DFT results

With r²SCAN ΔSCF, we obtain for a Zn atom (with a share of the trapped electrons; neighbours O at 2.08, 2.09 and 2.12 Å; nearest metal Ga at 2.38 Å; 4.52 Å from the defect) at interstitial H (charge -1; as a hydroxyl; nearest metals Zn at 2.5 Å, Ga at 2.7 Å, Ga at 2.8 Å, Zn at 2.8 Å and In at 2.9 Å) in amorphous InGaZnO4 (cooled at 3 K/ps) (remark: not checked against measurements; a learned potential made the glass; metals trap two of the electrons, and in HSE06 such forms are almost never as stable as charge +1; without the cell's charged background, about 0.2 eV higher per unit of positive charge) a XPS chemical shift ΔE_b of the Zn 2p level relative to its mean in the defect-free film of 0.10 eV.